Simulation summary

Within r²SCAN, AlTa2TiC2(20-21) [P63/mmc] is found to have a surface energy of 2.41 J m⁻².

MgAg2SiS4(110) [Pc] was studied in r2SCAN+rVV10, where its surface energy equals 0.51 J m⁻².

Within r²SCAN, the (40-3) surface of Ta2Ni7 [C2/m] (no spin) is found to have a surface energy of 2.74 J m⁻².

Mg2GeSe4(110) [I-4] was studied in r2SCAN+rVV10, where its surface energy equals 0.74 J m⁻².

Fe2Mn5(010) [C2/c] was studied in r²SCAN, where its surface energy equals 1.98 J m⁻².

Within r²SCAN, Sb3Te2(0001) [P-3m1] is found to have a surface energy of 0.07 J m⁻².

Within RPBE, Co3Fe2Ge(10-13) [P-3m1] is found to have a surface energy of 1.72 J m⁻².

Within r²SCAN, ZnCa2As2(130) [Cmc21] is found to have a surface energy of 0.74 J m⁻².

Within r²SCAN, the (111) surface of Zr4PdGa [P4/mcc] is found to have a surface energy of 1.84 J m⁻².

Zr3Ge(310) [P42/n] was studied in r2SCAN+rVV10, where its surface energy equals 2.08 J m⁻².

The (021) surface of TiNbOs [Cmcm] was studied in r²SCAN, where its surface energy equals 2.93 J m⁻².

Within r2SCAN+rVV10, Sc3S2(10-11) [P63mc] is found to have a surface energy of 1.15 J m⁻².

Within r2SCAN+rVV10, beta-NaFeO2-type lithium thiogallate(110) (remark: may be polar) is found to have a surface energy of 0.73 J m⁻².

MoCa3O6(11-20) [R-3] was studied in r²SCAN (remark: may be polar), where its surface energy equals 1.81 J m⁻².

The (001) surface of Nb4V2Si5 [Ibam] was studied in r²SCAN, where its surface energy equals 2.26 J m⁻².

Ni4PrB(0001) [P6/mmm] (treated as non-magnetic) was studied in RPBE, where its surface energy equals 1.42 J m⁻².

Y4BSe3(01-15) [R-3m] was studied in r²SCAN, where its surface energy equals 0.64 J m⁻².

Al4Mg8Sr(101) [I4/mmm] was studied in r²SCAN, where its surface energy equals 0.77 J m⁻².

GaFe6(01-12) [R-3m] was studied in r²SCAN, where its surface energy equals 2.36 J m⁻².

Within r²SCAN, InCo2Dy2(111) [Cmmm] is found to have a surface energy of 1.35 J m⁻².

ZnMgO2(010) [Pna21] was studied in r²SCAN, where its surface energy equals 1.35 J m⁻².

The (20-1) surface of K2WO4 [C2/m] was studied in r²SCAN, where its surface energy equals 0.25 J m⁻².

HgCu2SiTe2Se2(20-1) [C2] was studied in r2SCAN+rVV10, where its surface energy equals 0.50 J m⁻².

Within r²SCAN, ZnMg4Se5(301) [P21] is found to have a surface energy of 0.48 J m⁻².